DFT results

transition state of the gas-phase protolysis InCp + HI → InI + CpH, singlet path
functional: ωB97X-D3(BJ)
H-C distance (forming bond): 1.62 Å
forming-bond H-C Mayer BO: 0.26

the reactant complex of the gas-phase protolysis Pt(MeCp)(CH3)Cl2 + HCl → Pt(MeCp)Cl3 + CH4, singlet
functional: ωB97X-D3(BJ)
H–C separation for the bond created by the reaction: 3.23 Å
Mayer bond order for the hydrogen–carbon bond established in the course of the reaction: 0.00

gas-phase protolysis NbCp(CO)4 + HCOOH → Nb(HCOO)(CO)4 + CpH
functional: ωB97X-D3(BJ)
H-C bond length in the second product (bond formed by the reaction): 1.11 Å
Mayer's bond order for the new hydrogen-carbon bond in the second-listed product: 0.92

transition state of the gas-phase protolysis Rh(EtCp)(CO)2 + HBr → RhBr(CO)2 + EtCpH, singlet path; EtCpH: 1-ethylcyclopentadiene
functional: ωB97X-D3(BJ)
H-C distance (forming bond): 1.32 Å
forming-bond H-C Mayer BO: 0.49

product complex of the gas-phase silylation Ni(CH2CHCH2)Cp + SiHCl3 → Ni(SiCl3)Cp + CH3CHCH2, singlet
functional: ωB97X-D3(BJ)
H–C separation for the bond created by the reaction: 1.10 Å
Mayer bond order for the hydrogen–carbon bond established in the course of the reaction: 0.96

the transition state of the gas-phase protolysis Pt(CH2CHCH2)2 + CH3SH → Pt(CH2CHCH2)(CH3S) + CH3CHCH2, singlet path
functional: ωB97X-D3(BJ)
H-C distance (forming bond): 1.43 Å
forming-bond H-C Mayer BO: 0.44

transition state of the gas-phase protolysis Ru(CH2CHCH2)2(cod) + N2H4 → Ru(CH2CHCH2)(NH2NH)(cod) + CH3CHCH2, singlet path; cod: 1,5-cyclooctadiene
functional: ωB97X-D3(BJ)
H-C distance (forming bond): 1.29 Å
forming-bond H-C Mayer BO: 0.65

transition state of the gas-phase protolysis MoCp2Cl2 + HCOOH → Mo(HCOO)CpCl2 + CpH, singlet path
functional: ωB97X-D3(BJ)
H-C distance (forming bond): 1.36 Å
forming-bond H-C Mayer BO: 0.45